Simulation summary

orthorhombic barium aluminum oxide (Ba3Al2O6) [No. 58], temperature: 600 by Boltzmann equation in PET-MAD, on a structure that the potential relaxed and DFT didn't => MLIP-predicted mean relative line width of the phonon modes at 600 K from the Peierls-Boltzmann equation 15.70 %
BaLaMgTaO6 [P21], temperature: 600 by Boltzmann equation in PET-MAD, on a structure that the potential relaxed and DFT didn't => MLIP-predicted mean relative line width of the phonon modes at 600 K from the Peierls-Boltzmann equation 8.24 %